nickel zinc antimonide Ni₄ZnSb [C2/m]; r2SCAN; electrons per atom (filled shells, Ni 3d) 9.0; band centre from the Fermi level (filled shells, Ni 3d) -1.77 eV; electrons per atom (filled shells, Zn 3d) 10; band centre from the Fermi level (filled shells, Zn 3d) -7.63 eV; electrons per atom (filled shells, Sb 5s) 1.6; band centre from the Fermi level (filled shells, Sb 5s) -11.23 eV
palladium vanadium oxide Pd₂V₂O₇ [C2/c]; r2SCAN; electron effective mass 1.90 electron masses
rubidium thallium iodide RbTl₄I₅ [Immm]; r²SCAN+rVV10; band centre from the valence band top (filled shells, I 5p) -1.54 eV
rhodium gallium boride Rh₂GaB₂ [I4/mmm]; r2SCAN; absorption of a small sphere in water (400 to 700 nm) 12 μm²/μm³; absorption of a small sphere in water (700 to 1350 nm) 9.4 μm²/μm³
calcite-type SrCO₃; r2SCAN; electron effective mass 0.72 electron masses
ordered LiI₀.₅Br₀.₅ [P3m1]; r²SCAN shifted to the HSE06 gap+SOC; onset of direct absorption at 1 per μm 5.16 eV; calculated onset above band gap 0.32 eV; onset of direct absorption at 10 per μm 6.40 eV; direct absorption at 589 nm 0.00 per μm; efficiency of an ideal solar cell 0.5 μm thick by direct absorption 0.0 %
Al₂PdIr₂CoTi₂ [P4̄m2]; r2SCAN; field gradient Vzz (Ti) -0.32 ×10²¹ V/m²; field gradient's asymmetry (Ti) 0.23; quadrupole coupling size (Ti) 1.93 MHz; highest NQR line (Ti) 0.412 MHz; field gradient Vzz (Co) 0.31 ×10²¹ V/m²; field gradient's asymmetry (Co) 0.00
MgTiPt [P-3m1]; r2SCAN; states at the Fermi level 0.55 per eV per atom